{"formula": "hydrogen interstitial in a-InGaZnO₄", "case": "168-atom sample no. 3, Fermi level at the conduction band minimum, against ½H2", "xc": "DD-PBE0", "remark": "a learned potential made the glass; the activation energy is too high, to judge by measurements", "lowest formation energy plus long-range migration barrier (charge +1) [eV]": 0.72}